one-shot HSE06 on r2SCAN+rVV10 orbitals and geometries gives free-standing wz-AlN(0001) (bulk space group P6_3mc, thickness of 7 cation layers) (2×2 slab, 3 OH⁻ on the positive face and 3 H⁺ on the negative face, 1 In on the Al sublattice per 33 Å² cell, in the outermost cation layer next to the H⁺-covered face) (remark: the same calculation in r2SCAN+rVV10 missed its lab check) an energy change on moving In from the film's middle to the site, negative if favorable of -0.089 eV per In.

one-shot HSE06 on r2SCAN+rVV10 orbitals and geometries gives a freestanding (001)-oriented monoclinic ZrO2 (P21/c) thin film with a thickness of 6 cation layers (2×1 supercell, non-passivated, 2 In_Zr and 1 V_O in each 54 Å² cell, dopants placed in the outermost cation layer) (remark: the same calculation in r2SCAN+rVV10 missed its lab check; the doped film is only metastable with the dopants in the middle) an energy change on moving In from the film's middle to the site, negative if favorable of -0.820 eV per In.